[r²SCAN] LiCa3P2H (space group Pnma): electron density-of-states effective mass = 3.2 m_e, N_C (300 K) = 1.4e+20 per cm³, energy difference between the first and second conduction bands = 0.00 eV, m_h = 0.83 m_e, valence-band density-of-states effective mass = 2.2 m_e, effective density of states at the valence band edge at 300 K = 8.2e+19 per cm³
[r²SCAN] AgZn2MnS4 (space group I-42m): Bader partial charge averaged over Ag sites = 0.46 e, Bader partial charge averaged over Zn sites = 0.96 e, Bader partial charge averaged over Mn sites = 1.26 e, Bader partial charge averaged over S sites = -0.91 e
[r²SCAN] rubidium manganese osmium oxide (RbMnOsO₆) (space group P312): energy above the ground-state hull = 64 meV per atom, E_coh per atom = 4.78 eV/atom, theoretical density = 5.09 g/cm3, formation enthalpy with spin-orbit coupling = -1.541 eV/atom
[r2SCAN+U] actinium nickel aluminum oxide (Ac₃NiAl₂O₉) (space group P3̄m1): local magnetic moment on Ni = 1.29 μ_B
[r2SCAN+rVV10] intermetallic Ba₃Ag₄Bi₄ (space group Immm): 6p-projected electron count per Bi site in the occupied bands = 4.3, Bi 6p-band center vs. E_F (occupied states) = -2.28 eV
[r²SCAN] rubidium oxide (RbO₃) (space group P2₁): maximum sphere-projected spin moment = 0.29 μ_B, mean spin-splitting energy over the uppermost 1 eV of the occupied bands = 0.010 eV, average spin splitting within 1 eV above the conduction band minimum = 0.015 eV, energy by which the best altermagnetic configuration is favored over the best non-altermagnetic one = -0.1 meV per magnetic atom
[r2SCAN+rVV10] As₂STe₃Y₆ (space group C2/m): elastic stiffness C11 = 172 GPa, elastic stiffness C12 = 23.5 GPa, elastic stiffness C13 = 33.3 GPa, elastic stiffness C22 = 138 GPa, elastic stiffness C23 = 67.8 GPa, elastic stiffness C33 = 129 GPa
[r²SCAN] AgIrO4 (space group P-1), 193Ir Mössbauer spectrum: iridium isomer shift referenced to metallic iridium = 0.21 mm/s
[r2SCAN+rVV10] cesium rhodium bromide (Cs₂RhBr₆) (space group Fm3̄m): mean Bader basin volume V_Bader of Cs = 35.3 Å^3, mean Bader basin volume V_Bader of Rh = 14.2 Å^3, mean Bader basin volume V_Bader of Br = 34.4 Å^3
[r2SCAN+U+rVV10 shifted to the HSE06 gap] As₂Cl₁₂Cs₄Mn (space group R3̄m): optical absorption edge at 1 μm⁻¹ (direct transitions only) = 3.61 eV, computed onset–gap separation (E_onset − E_gap) = 0.27 eV, optical absorption edge at 10 μm⁻¹ (direct transitions only) = 3.88 eV, direct contribution to the absorption coefficient at 589 nm = 0.00 per μm, maximum theoretical PV efficiency for a 0.5-micrometer-thick absorber (direct absorption only) = 0.9 %
[r²SCAN] lanthanum copper nitride (La₄CuN) (space group Pmmn): 5d-projected electron count per La site in the occupied bands = 2.0, La 5d-band center vs. E_F (occupied states) = -1.35 eV, 4f-projected electron count per La site in the occupied bands = 0.1, La 4f-band center vs. E_F (occupied states) = -1.81 eV, 3d-projected electron count per Cu site in the occupied bands = 9.7, Cu 3d-band center vs. E_F (occupied states) = -3.08 eV
[r2SCAN+rVV10] BiSe₂TeY₄ (space group P2/m): DOS(E_F) (with SOC) = 0.39 per eV per atom
[r²SCAN] Ba(ClO3)2·H2O (space group C2/c): Ba-site V_zz = -5.36 ×10²¹ V/m², (V_xx − V_yy)/V_zz at the Ba site = 0.77, unsigned quadrupole coupling constant (QCC) of Ba = 30.6 MHz, highest Ba NQR frequency = 16.7 MHz, H-site V_zz = 4.00 ×10²¹ V/m², (V_xx − V_yy)/V_zz at the H site = 0.13
[r²SCAN] O₆SbSrV (space group P3̄1c): Bader partial charge averaged over Sr sites = 1.72 e, Bader partial charge averaged over V sites = 2.39 e, Bader partial charge averaged over Sb sites = 3.06 e, Bader partial charge averaged over O sites = -1.19 e
[r²SCAN] intermetallic LiHoPtSn (space group F4̄3m): 5d-projected electron count per Ho site in the occupied bands = 2.4, occupied Ho 5d band centre relative to the VBM = -2.56 eV, 5d-projected electron count per Pt site in the occupied bands = 9.0, occupied Pt 5d band centre relative to the VBM = -3.60 eV, 5s-projected electron count per Sn site in the occupied bands = 1.3, occupied Sn 5s band centre relative to the VBM = -8.06 eV
[r²SCAN] calcium platinum hydride (CaPtH₃) (space group C2/c): effective mass of holes at 13° to the ab-plane normal = 0.59 m_e, m*_h,b = 0.95 m_e, effective mass of holes at 13° to the a-axis = 1.8 m_e